## diamond-cubic Ge (No. 227), substitutional Au dopant, global-minimum configuration found for each charge state
DFT-HSE06 results
remark: the spin is unsure; a charge isn't stable at this strain
E_f(ε) − E_f(0) for charge state q = 0, biaxial strain ε = -2% in the (001) plane, most favorable orientation: 35 meV
E_f(ε) − E_f(0) for charge state q = 0, biaxial strain ε = +2% in the (001) plane, most favorable orientation: -79 meV

## cubic Cu2O (No. 224), H-Zn pair (H_{i}–Zn_{Cu}), global-minimum configuration found for each charge state
DFT-HSE06 results
remark: the supercell may bias an open shell's anisotropy; it may have changed its form; a charge isn't stable at this strain; not checked against measurements
change in defect formation energy at -2% biaxial strain in the (001) plane, most favorable orientation, charge state -1, Fermi level at the VBM: -111 meV